- monoclinic ZrO2 (P21/c), Se on O's site, charge -1, spin 1/2, on the O site with 3 Zr at a mean 2.09 Å, about C1 symmetry, nucleus: Zr with 7 O at 2.06 to 2.31 Å, 5.59 Å from the atom with the most spin: DD-PBE0 on HSE06 geometries (remark: not checked against measurements) ⁹¹Zr quadrupole coupling constant C_Q -25.7 MHz